crystal; space group; system; functional; theoretical absorption onset offset E_onset − Eg [eV]; refractive index at 589 nm; optical birefringence at 589 nm
CaGaO(BO3); Ccc2; gap: HSE06, wavelength: 589, thickness: 500; an independent-particle absorption spectrum (r2SCAN, shifted to HSE06's gap); 0.21; 1.64; 0.030